Simulation summary

r2SCAN predicts that Co9P in Cmcm, No. 63 has a V/N of 10.8 Å3/atom.
r2SCAN+rVV10 gives Bi3O4Br in P4/mmm, No. 123 a ΔEf of -1.35 eV per atom.
r2SCAN predicts that Tl3CuF6 in C2/m, No. 12 has a ΔEf of -1.89 eV per atom.
PBE predicts that arsenic trioxide in Pnn2, No. 34 has a net magnetization of 0.00 μB per atom.
PBE predicts that GdScN2 in R-3m has a shear modulus G of 118 GPa and a modulus of elasticity of 288 GPa.
r2SCAN+rVV10 predicts that CsLaCuTe3 in Cmcm, No. 63 has a net magnetization of 0.00 μB per atom.
PBE predicts that Zn2Al3F13 in R-3m has a calculated band gap of 5.77 eV.
r2SCAN gives BaSrHg2O4 in R-3m a volumetric mass density of 6.52 g/cm³, an energy relative to the most stable decomposition products of 14 meV/atom and an E_coh of 3.82 eV per atom.